Calculations on gaseous MnOCl (name: chlorooxomanganese) with ωB97M-V//ωB97X-D3(BJ) (remark: not checked against measurements; spin-contaminated) yield a vertical ionization energy of 10.58 eV, a vertical electron affinity of 2.45 eV, an adiabatic electron affinity of 2.60 eV and an anion vertical detachment energy of 2.77 eV.

Calculations on gaseous aniline with CCSD(T)//ωB97X-D3(BJ) yield a vertical ionization energy of 8.04 eV and an adiabatic ionization energy of 7.71 eV.

Calculations on gaseous ZnCl(NEt2) (name: chloro(diethylamido)zinc) with r2SCAN-D4//ωB97X-D3(BJ) (remark: not checked against measurements) yield a vertical ionization energy of 7.67 eV, an adiabatic ionization energy of 7.49 eV, an adiabatic electron affinity of 0.51 eV and an anion vertical detachment energy of 1.86 eV.

With PBE0-D3(BJ)//ωB97X-D3(BJ), we obtain for gaseous nacnac (name: the neutral radical of the N,N'-dimethyl-2,4-pentanediiminato ligand) (remark: not checked against measurements) a vertical ionization energy of 7.71 eV, an adiabatic ionization energy (the cation is rearranged) of 4.33 eV, a vertical electron affinity of 1.26 eV and an anion vertical detachment energy of 1.81 eV.

Calculations on gaseous IrCp(CO)(SMe2) (name: carbonyl(cyclopentadienyl)(dimethyl sulfide)iridium) with B2GP-PLYP-D3(BJ)//ωB97X-D3(BJ) (remark: not checked against measurements) yield a vertical ionization energy of 6.65 eV and an adiabatic ionization energy of 6.45 eV.

With ωB97M-V//ωB97X-D3(BJ), we obtain for gaseous SnI3 (name: tin triiodide) (remark: not checked against measurements) a vertical ionization energy of 8.31 eV, an adiabatic ionization energy of 7.74 eV and an adiabatic electron affinity of 3.91 eV.

Calculations on gaseous In(OEt) (name: ethoxoindium) with B2GP-PLYP-D3(BJ)//ωB97X-D3(BJ) (remark: not checked against measurements) yield a vertical ionization energy of 8.67 eV, an adiabatic ionization energy of 8.28 eV, an adiabatic electron affinity of 0.13 eV and an anion vertical detachment energy of 0.19 eV.

Calculations on gaseous MoHF2 (name: difluorohydridomolybdenum) with PBE0-D3(BJ)//ωB97X-D3(BJ) (remark: not checked against measurements) yield a vertical ionization energy of 9.42 eV, an adiabatic ionization energy of 9.04 eV, a vertical electron affinity of 0.72 eV, an adiabatic electron affinity of 1.33 eV and an anion vertical detachment energy of 2.12 eV.

Calculations on gaseous MoF3 (name: molybdenum trifluoride) with B2GP-PLYP-D3(BJ)//ωB97X-D3(BJ) (remark: not checked against measurements) yield a vertical ionization energy of 9.86 eV, an adiabatic ionization energy of 9.49 eV and a vertical electron affinity of 1.03 eV.

With CCSD(T)//ωB97X-D3(BJ), we obtain for gaseous Hf(NH2)2 (name: diamidohafnium) (remark: not checked against measurements; the spin-orbit correction may lower a closed shell slightly too much) a vertical ionization energy of 6.69 eV and an adiabatic ionization energy of 6.47 eV.

With CCSD(T)//ωB97X-D3(BJ), we obtain for gaseous Ir(chd) (name: (1,3-cyclohexadiene)iridium) (remark: not checked against measurements) a vertical ionization energy of 6.25 eV, an adiabatic ionization energy of 6.08 eV, a vertical electron affinity of 0.54 eV, an adiabatic electron affinity of 0.73 eV and an anion vertical detachment energy of 0.78 eV.

Calculations on gaseous FeCp(OH) (name: (cyclopentadienyl)(hydroxo)iron) with B2GP-PLYP-D3(BJ)//ωB97X-D3(BJ) (remark: not checked against measurements) yield a vertical ionization energy of 8.31 eV.

Calculations on gaseous ZnMe(nBu) (name: butyl(methyl)zinc) with r2SCAN-D4//ωB97X-D3(BJ) (remark: this method's mean absolute error is over its lab check's limit) yield a vertical ionization energy of 8.56 eV.

Calculations on gaseous NS (name: nitrogen monosulfide) with ωB97M-V//ωB97X-D3(BJ) (remark: not checked against measurements) yield a vertical ionization energy of 9.02 eV, an adiabatic ionization energy of 8.88 eV, a vertical electron affinity of 1.04 eV and an anion vertical detachment energy of 1.47 eV.

Calculations on gaseous Si(nPr)F2 (name: difluoro(propyl)silicon) with B2GP-PLYP-D3(BJ)//ωB97X-D3(BJ) (remark: not checked against measurements) yield a vertical ionization energy of 8.55 eV, an adiabatic ionization energy of 7.18 eV, a vertical electron affinity of 0.82 eV and an anion vertical detachment energy of 2.13 eV.

Calculations on gaseous ZrF2Cl2 (name: dichlorodifluorozirconium) with B2GP-PLYP-D3(BJ)//ωB97X-D3(BJ) yield a vertical ionization energy of 12.13 eV.

With B2GP-PLYP-D3(BJ)//ωB97X-D3(BJ), we obtain for gaseous Al(NMe3) (name: (trimethylamine)aluminium) (remark: not checked against measurements) a vertical ionization energy of 4.59 eV and an adiabatic ionization energy of 4.54 eV.

Calculations on gaseous MgMe (name: methylmagnesium) with B2GP-PLYP-D3(BJ)//ωB97X-D3(BJ) (remark: not checked against measurements) yield a vertical ionization energy of 6.61 eV, an adiabatic ionization energy of 6.59 eV, a vertical electron affinity of 0.72 eV, an adiabatic electron affinity of 0.78 eV and an anion vertical detachment energy of 0.77 eV.

With ωB97M-V//ωB97X-D3(BJ), we obtain for gaseous Cr(PF3) (name: (trifluorophosphine)chromium) (remark: not checked against measurements) a vertical ionization energy of 6.07 eV, an adiabatic ionization energy of 5.93 eV, a vertical electron affinity of 0.48 eV, an adiabatic electron affinity of 0.82 eV and an anion vertical detachment energy of 1.00 eV.

Calculations on gaseous PH2 (name: phosphorus dihydride) with ωB97M-V//ωB97X-D3(BJ) (remark: not checked against measurements) yield a vertical ionization energy of 9.68 eV, an adiabatic ionization energy of 9.68 eV, a vertical electron affinity of 1.21 eV, an adiabatic electron affinity of 1.23 eV and an anion vertical detachment energy of 1.22 eV.

With B2GP-PLYP-D3(BJ)//ωB97X-D3(BJ), we obtain for gaseous HfFCl2 (name: dichlorofluorohafnium) (remark: not checked against measurements) a vertical ionization energy of 8.13 eV, an adiabatic ionization energy of 7.86 eV, a vertical electron affinity of 1.29 eV, an adiabatic electron affinity of 1.32 eV and an anion vertical detachment energy of 1.45 eV.

With B2GP-PLYP-D3(BJ)//ωB97X-D3(BJ), we obtain for gaseous MoO2Cl(NH2) (name: amidochlorodioxomolybdenum) (remark: not checked against measurements) a vertical ionization energy of 10.81 eV, an adiabatic ionization energy of 10.22 eV and a vertical electron affinity of 0.48 eV.

With r2SCAN-D4//ωB97X-D3(BJ), we obtain for gaseous Ru(dmpd)2 (name: bis(2,4-dimethylpentadienyl)ruthenium) (remark: not checked against measurements) a vertical ionization energy of 6.87 eV and an adiabatic ionization energy of 6.37 eV.

With B2GP-PLYP-D3(BJ)//ωB97X-D3(BJ), we obtain for gaseous MgS (name: magnesium monosulfide) (remark: not checked against measurements) a vertical ionization energy of 7.76 eV, an adiabatic ionization energy of 7.66 eV, a vertical electron affinity of 1.95 eV, an adiabatic electron affinity of 2.02 eV and an anion vertical detachment energy of 2.03 eV.